{"formula": "GaPa₃N₆", "sg": "#36", "xc": "r2SCANh", "average volume per atom [Å^3/atom]": 13.9}
{"formula": "MgAl₂SiAs₄", "sg": "#82", "xc": "DFT-HSE06", "average volume per atom [Å^3/atom]": 23.2}
{"formula": "Mn₂CrTi₂O₈", "sg": "#1", "xc": "r2SCAN+U", "average volume per atom [Å^3/atom]": 10.5}
{"formula": "FeGaRh₂O₆", "sg": "#146", "xc": "r2SCAN+U", "average volume per atom [Å^3/atom]": 10.3}